First-principles data

TaLaBa2O6 (#12)
functional: HSE
volume: 16.1 Å^3/atom